transition-state theory on rev-vdW-DF2//r2SCAN+rVV10 predicts that the reaction BuNH2 → C4H10N* + H* (by N-H scission, opening one of the surface's Si-N bonds; BuNH2 = butylamine) on amorphous Si3N4 with 4.3 NH2 and 4.3 NH per nm² (1.16 nm² cell, gas at 10 Pa) (remark: this method missed its lab check on sticking probabilities; its edge-sharing tetrahedra may be unusually reactive; one patch of a glass that a learned potential made; the slab has a lower form; with estimated vibrations) has a log10 of the rate constant from the adsorbed state in s⁻¹ at 250 °C of -1.3.